r2SCAN+rVV10 run on La5Th8PuAm (space group P3m1) (remark: the magnetic order is undecided) finished: largest site-resolved magnetic moment = 7.05 μB, saturation magnetization = 0.00 T, magnitude of the spin polarization at the Fermi level = 0.00 %, energy of the lowest non-ferromagnetic order relative to the ferromagnetic state = -48 meV per magnetic atom
r2SCAN+U run on monoclinic Cr3 Li11 O18 Ti4 (space group C2/m) (remark: the magnetic order is undecided) finished: largest site-resolved magnetic moment = 2.43 μB, saturation magnetization = 0.11 T, energy of the lowest non-ferromagnetic order relative to the ferromagnetic state = -38 meV per magnetic atom
r2SCAN+U run on cubic Cu2 Mg1 O4 (space group Fd-3m) finished: largest site-resolved magnetic moment = 1.02 μB, saturation magnetization = 0.65 T, energy of the lowest non-ferromagnetic order relative to the ferromagnetic state = 13.2 meV per magnetic atom
DFT-r2SCAN run on monoclinic Al1 Co1 Ga1 (space group P2/m) (remark: the magnetic order is undecided) finished: largest site-resolved magnetic moment = 0.45 μB, saturation magnetization = 0.00 T, magnitude of the spin polarization at the Fermi level = 0.00 %, energy of the lowest non-ferromagnetic order relative to the ferromagnetic state = -2 meV per magnetic atom
r2SCAN+rVV10 run on rhombohedral Br2 Mn2 S1 (space group R3m) finished: largest site-resolved magnetic moment = 4.37 μB, saturation magnetization = 0.00 T, energy of the lowest non-ferromagnetic order relative to the ferromagnetic state = -99.6 meV per magnetic atom
r2SCAN+U run on triclinic copper titanate (CuTiO3) (space group P1) finished: largest site-resolved magnetic moment = 0.69 μB, saturation magnetization = 0.00 T, energy of the lowest non-ferromagnetic order relative to the ferromagnetic state = -2 meV per magnetic atom
DFT-r2SCAN run on tetragonal Al1 Cu6 Mn4 Ni5 (space group P4/mmm) finished: largest site-resolved magnetic moment = 3.68 μB, saturation magnetization = 0.00 T, magnitude of the spin polarization at the Fermi level = 0.00 %, energy of the lowest non-ferromagnetic order relative to the ferromagnetic state = -13.4 meV per magnetic atom
r2SCAN+U run on monoclinic Cu1 Mn3 O4 (space group C2/m) finished: largest site-resolved magnetic moment = 3.90 μB, saturation magnetization = 0.00 T, energy of the lowest non-ferromagnetic order relative to the ferromagnetic state = -100 meV per magnetic atom
DFT-r2SCAN run on triclinic Er1 O4 Ru1 (space group P-1) (remark: 4f moments left out) finished: largest site-resolved magnetic moment = 1.38 μB, saturation magnetization = 0.00 T, energy of the lowest non-ferromagnetic order relative to the ferromagnetic state = -165 meV per magnetic atom
r2SCAN+U run on triclinic Cu2 Mn1 O6 Ti1 (space group P-1) finished: largest site-resolved magnetic moment = 2.63 μB, saturation magnetization = 0.00 T, energy of the lowest non-ferromagnetic order relative to the ferromagnetic state = -34 meV per magnetic atom
DFT-r2SCAN run on orthorhombic Ba2 N1 O3 W1 (space group Immm) finished: largest site-resolved magnetic moment = 0.31 μB, saturation magnetization = 0.00 T, magnitude of the spin polarization at the Fermi level = 0.00 %, energy of the lowest non-ferromagnetic order relative to the ferromagnetic state = -7 meV per magnetic atom
r2SCAN+U run on trigonal Cd2 Ni1 O3 (space group P-3m1) finished: largest site-resolved magnetic moment = 1.70 μB, saturation magnetization = 0.00 T, energy of the lowest non-ferromagnetic order relative to the ferromagnetic state = -3 meV per magnetic atom
DFT-r2SCAN run on rhombohedral Co9 Nb1 Ta2 (space group R-3m) finished: largest site-resolved magnetic moment = 0.99 μB, saturation magnetization = 0.46 T, magnitude of the spin polarization at the Fermi level = 90 %, energy of the lowest non-ferromagnetic order relative to the ferromagnetic state = 9 meV per magnetic atom
DFT-r2SCAN run on triclinic C1 Ni1 V1 (space group P-1) (remark: the magnetic order is undecided) finished: largest site-resolved magnetic moment = 0.84 μB, saturation magnetization = 0.26 T, magnitude of the spin polarization at the Fermi level = 38 %, energy of the lowest non-ferromagnetic order relative to the ferromagnetic state = 0.0 meV per magnetic atom
r2SCAN+U run on CaBiFeO4 (space group Pbca) finished: largest site-resolved magnetic moment = 3.71 μB, saturation magnetization = 0.00 T, energy of the lowest non-ferromagnetic order relative to the ferromagnetic state = -123 meV per magnetic atom
r2SCAN+rVV10 run on trigonal Ga2 Mn1 P4 Zn2 (space group P3m1) finished: largest site-resolved magnetic moment = 3.75 μB, saturation magnetization = 0.00 T, energy of the lowest non-ferromagnetic order relative to the ferromagnetic state = -264 meV per magnetic atom
r2SCAN+U run on monoclinic Co2 O5 V1 (space group Cc) finished: largest site-resolved magnetic moment = 2.86 μB, saturation magnetization = 0.00 T
r2SCAN+rVV10 run on InAlNbTe5 (space group P21) (remark: the magnetic order is undecided) finished: largest site-resolved magnetic moment = 0.70 μB, saturation magnetization = 0.04 T, energy of the lowest non-ferromagnetic order relative to the ferromagnetic state = 0.0 meV per magnetic atom
DFT-r2SCAN run on orthorhombic La4 P1 Zn5 (space group Pmmn) (remark: the magnetic order is undecided) finished: largest site-resolved magnetic moment = 0.21 μB, saturation magnetization = 0.09 T, magnitude of the spin polarization at the Fermi level = 14 %
r2SCAN+U run on triclinic Mn1 O5 Sc1 Th1 (space group P-1) (remark: the magnetic order is undecided) finished: largest site-resolved magnetic moment = 3.34 μB, saturation magnetization = 0.00 T, energy of the lowest non-ferromagnetic order relative to the ferromagnetic state = -11 meV per magnetic atom
DFT-r2SCAN run on rhombohedral C1 Mn2 Ti3 (space group R32) finished: largest site-resolved magnetic moment = 3.35 μB, saturation magnetization = 0.00 T, magnitude of the spin polarization at the Fermi level = 0.00 %, energy of the lowest non-ferromagnetic order relative to the ferromagnetic state = -78 meV per magnetic atom
DFT-r2SCAN run on monoclinic Cu2 F1 Nb1 O4 (space group C2) finished: largest site-resolved magnetic moment = 0.60 μB, saturation magnetization = 0.00 T, energy of the lowest non-ferromagnetic order relative to the ferromagnetic state = -44 meV per magnetic atom
DFT-r2SCAN run on orthorhombic Ni1 P2 S4 Ti5 (space group Pmma) (remark: the magnetic order is undecided) finished: largest site-resolved magnetic moment = 0.38 μB, saturation magnetization = 0.04 T, magnitude of the spin polarization at the Fermi level = 30 %
r2SCAN+U run on orthorhombic Mo1 O4 P1 (space group Cmcm) finished: largest site-resolved magnetic moment = 1.76 μB, saturation magnetization = 0.00 T, energy of the lowest non-ferromagnetic order relative to the ferromagnetic state = -26 meV per magnetic atom